Simulation summary

Compound & Symmetry & Functional & Band gap pressure coefficient [meV/GPa] & Computed dE_g/d ln V [eV] & Computed dE_g^dir/d ln V [eV] & Volume scaling exponent of the magnetic moment & Bulk modulus (K) [GPa] \\
\hline
Ga$_{2}$CoGeO$_{6}$ & No. 15 & r2SCAN+U & 16.5 & -3.05 & -3.08 & 0.01 & 185 \\